Task: estimate the rVV10 result for C$_{7}$H$_{5}$As [Pc].
Answer: frequency of the lowest Γ-point optical mode (negative values denote imaginary frequencies) 20.76 1/cm

Task: estimate the DFT-r2SCAN result for TiFe$_{4}$In [F$\bar{4}$3m] (remark: doubtful).
Answer: frequency of the lowest Γ-point optical mode (negative values denote imaginary frequencies) 152.2 1/cm